Sr3LaCo2Ta2O12 (Pm) by r2SCAN+U → me* along b 41 mₑ, electron effective mass along [100] 50 mₑ
C6H8KN5O2 (C2/c) by r2SCAN+rVV10 → effective electron mass at 11° to the a* axis 4.1 mₑ, me* along b 21 mₑ
C27H28AsI2PPd (P1) by r2SCAN+rVV10 → electron effective mass me* at 12° from c 5.6 mₑ, electron mass 14° off the [111] direction 12 mₑ, electron mass 15° off the [1−10] direction 48 mₑ
SbAsTeSe2 (R3m) by r2SCAN+rVV10 → conduction-band effective mass parallel to the ab plane 0.12 mₑ, electron effective mass along the c axis 0.21 mₑ
Cs3ReO5 (Cmcm) by r2SCAN → electron effective mass along the c axis 2.2 mₑ, electron effective mass along [100] 2.3 mₑ, me* along b 2.5 mₑ
Be4H7F (Pmn2_1) by r2SCAN → electron effective mass along the c axis 0.30 mₑ, me* along b 3.6 mₑ, electron effective mass along [100] 7.6 mₑ
Rb3Ba2NpTe6 (C2/m) by r2SCAN+rVV10 → me* at 5° from a 0.70 mₑ, me* along b 6.6 mₑ, conduction-band effective mass at 5° from the normal to the (001) plane 11 mₑ
MgNiBr4 (R-3m) by r2SCAN+U+rVV10 → conduction-band effective mass parallel to the ab plane 2.2 mₑ
K3CrH7 (Fmm2) by r2SCAN → electron effective mass along the c axis 1.1 mₑ, me* along b 1.2 mₑ, electron effective mass along [100] 4.6 mₑ
Co3F8·2H2O (P-1) by r2SCAN+U → me* at 8° from a 11 mₑ, electron mass 21° off the [11−1] direction 35 mₑ
Al(H2PO2)3 (C2/c) by r2SCAN → me* at 4° from a 0.89 mₑ, me* along b 0.99 mₑ, conduction-band effective mass at 4° from the normal to the (001) plane 1.1 mₑ
BaSrCu4V4O16 (I-42d) by r2SCAN → conduction-band effective mass parallel to the ab plane 40 mₑ, electron effective mass along the c axis 13 mₑ
RbNaSe3 (Cmc2_1) by r2SCAN+rVV10 → electron effective mass along [100] 0.30 mₑ, electron effective mass along the c axis 0.53 mₑ, me* along b 10 mₑ
FrGdZnSe3 (Cmcm) by r2SCAN+rVV10 → electron effective mass along [100] 1.0 mₑ, electron effective mass along the c axis 1.6 mₑ, me* along b 3.4 mₑ
Tl2BeCl4 (P2_1/m) by r2SCAN+rVV10 → me* along b 0.44 mₑ, me* at 2° from a 0.50 mₑ, conduction-band effective mass at 2° from the normal to the (001) plane 0.69 mₑ
Ca3Ce2ThN6 (C2/m) by r2SCAN → me* along b 10 mₑ, conduction-band effective mass at 4° from the normal to the (001) plane 22 mₑ, me* at 4° from a 34 mₑ
ZnAl2TeSe3 (P1) by r2SCAN+rVV10 → electron mass 6° off the [110] direction 0.18 mₑ, electron mass 2° off the [1−10] direction 0.30 mₑ, conduction-band effective mass at 5° from the normal to the (001) plane 0.42 mₑ
SrSnVO5 (C2/c) by r2SCAN+U → me* along b 2.1 mₑ, electron effective mass along [100] 5.0 mₑ
RbBa4P3O (I4/mcm) by r2SCAN+rVV10 → conduction-band effective mass parallel to the ab plane 0.84 mₑ, electron effective mass along the c axis 3.9 mₑ
ZnMo2O4 (P1) by r2SCAN+U → electron mass 14° off the [1−10] direction 0.48 mₑ, electron mass 23° off the [11−1] direction 0.49 mₑ, electron mass 6° off the [111] direction 0.52 mₑ
NaLaP2O7 (Pnma) by r2SCAN → electron effective mass along [100] 11 mₑ
Zn2SnF6 (P-31m) by r2SCAN → conduction-band effective mass parallel to the ab plane 0.59 mₑ, electron effective mass along the c axis 0.52 mₑ
Zr2ON2 (C2) by r2SCAN → me* at 14° from a 0.97 mₑ, me* along b 2.5 mₑ, conduction-band effective mass at 14° from the normal to the (001) plane 2.9 mₑ
NiSeO3·2H2O (P21/c) by r2SCAN+U → electron effective mass me* at 2° from c 9.4 mₑ, effective electron mass at 2° to the a* axis 25 mₑ, me* along b 44 mₑ
PaPdGeH (P3m1) by r2SCAN → conduction-band effective mass parallel to the ab plane 6.0 mₑ, electron effective mass along the c axis 4.2 mₑ
Rb3Cu3As2 (R-3m) by r2SCAN+rVV10 → conduction-band effective mass parallel to the ab plane 0.41 mₑ, electron effective mass along the c axis 0.53 mₑ
C6H12N6O10Zn (P-1) by r2SCAN+rVV10 → electron mass 4° off the [101] direction 8.3 mₑ, electron mass 14° off the [011] direction 42 mₑ
Gd3CuGeS7 (P6_3) by r2SCAN → conduction-band effective mass parallel to the ab plane 2.1 mₑ, electron effective mass along the c axis 1.2 mₑ
CsPb2O4 (R3m) by r2SCAN → conduction-band effective mass parallel to the ab plane 0.70 mₑ, electron effective mass along the c axis 24 mₑ
ScAm2NbO6 (P2_1/c) by r2SCAN → effective electron mass at 24° to the a* axis 1.7 mₑ, electron effective mass perpendicular to that direction 1.0 mₑ
C8H9BF5NS (P-1) by r2SCAN+rVV10 → me* at 24° from a 0.90 mₑ, me* at 25° from the (010) plane normal 1.2 mₑ, electron effective mass me* at 13° from c 2.2 mₑ
RbU2O5F (P4/mmm) by r2SCAN+U → conduction-band effective mass parallel to the ab plane 4.1 mₑ, electron effective mass along the c axis 2.1 mₑ